Simulation summary

Q: What does HSE06 hybrid DFT give for a C dangling bond bonded to three Si atoms near the interface between nitrided SiO2 and the polar faces of 4H-SiC (1.0 Å into the 4H-SiC from interface 2, the C face, (000-1), of 4H-SiC against nitrided SiO2) (remark: one site in one model; one charge is only metastable; this method failed its lab check)?
A: The Franck–Condon level for +1 → 0 above the valence band top of 4H-SiC is 0.27 eV, the E(q = 0, geometry of q = +1) − E(q = 0, relaxed geometry) is 0.48 eV and the ΔQ (+1/0) is 1.8 amu^½ Å.